Calculated properties

| formula | method | remark | result |
|---|---|---|---|
| glassy 58.8SiO2-17.6K2O-23.5GeO2 (mol%) | r2SCAN+rVV10 | a learned potential made the glass; the cells have voids | mean Z*_Ge 3.01 e; mean Z*_K 1.18 e; mean Z*_O -1.61 e; mean Z*_Si 3.07 e |
| amorphous Zn56Ge24In20 oxide | r2SCAN+rVV10 | a learned potential made the glass | mean Z*_Ge 3.37 e; mean Z*_In 3.20 e; mean Z*_O -1.97 e; mean Z*_Zn 2.13 e |
| glassy 46.8SnO2-30.9SiO2-16ZnO-6.4In2O3 (mol%) | r2SCAN+rVV10 | a learned potential made the glass | mean Z*_In 3.33 e; mean Z*_O -1.93 e; mean Z*_Si 3.37 e; mean Z*_Sn 3.99 e; mean Z*_Zn 2.20 e |
| glassy 54ZrO2-46HfO2 (mol%) | r2SCAN+rVV10 | a learned potential made the glass | mean Z*_Hf 5.05 e; mean Z*_O -2.53 e; mean Z*_Zr 5.09 e |